DFT results

Compound & Case & Functional & Remark & Average Bader charge per cation in cation layer 7 from the P+ surface [e] & Average Bader charge per cation in cation layer 8 from the P+ surface [e] & Average Bader charge per cation in cation layer 9 from the P+ surface [e] & Average Bader charge per cation in cation layer 10 from the P+ surface [e] \\
\hline
free-standing HfO$_2$ slab (parent phase: polar orthorhombic Pca21, orientation: (101), cation layers: 10) & polar along c, both faces bare & r2SCAN+rVV10 & not checked against measurements; it may have no barrier to the lower form; only metastable & 2.66 & 2.67 & 2.64 & 2.59 \\